Computed values

Within r²SCAN+rVV10, Ta₂VSe₆ (C2/m) is found to have a ΔEf of -0.93 eV/atom. La₈As₅S₃ (R-3m) was studied in r²SCAN+rVV10, where its ΔEf equals -2.10 eV/atom. Within r2SCAN, SrCaLa₁₄ (P4/mmm) is found to have a ΔEf of 0.02 eV/atom. Fr2LiSbCl6 (Fm-3m) was studied in r²SCAN+rVV10, where its ΔEf equals -1.84 eV/atom. Within r2SCAN, TaNb₁₄V (P4/mmm) is found to have a ΔEf of 0.01 eV/atom. La₂Mg₄RhIr (Amm2) was studied in r2SCAN, where its ΔEf equals -0.49 eV/atom. C₁₂H₂₀Ca₂CuN₆O₂₂ (P-1) was studied in r²SCAN+U+rVV10, where its ΔEf equals -0.91 eV/atom. Rb₂TiOs₃O₁₂ (C2) was studied in r2SCAN, where its ΔEf equals -1.66 eV/atom. Li₂EuMg₂Ge₂ (R-3m) was studied in r2SCAN, where its ΔEf equals -0.51 eV/atom. Within r2SCAN, La₄IrGe (P2₁/m) is found to have a ΔEf of -0.67 eV/atom. La₁₂Ni₆Ga (Im-3) was studied in r2SCAN, where its ΔEf equals -0.27 eV/atom. Within r2SCAN, Sc₂TiNbGe₂ (P-4m2) is found to have a ΔEf of -0.77 eV/atom. Within r²SCAN+U, BiCrO₃ (R-3c) is found to have a ΔEf of -1.83 eV/atom. Within r2SCAN, InSn₄ (Cmmm) is found to have a ΔEf of 0.11 eV/atom. ScZrVNi₃ (R3m) was studied in r2SCAN, where its ΔEf equals -0.32 eV/atom. KSrCrF₆ (P-31c) was studied in r²SCAN+U, where its ΔEf equals -3.44 eV/atom.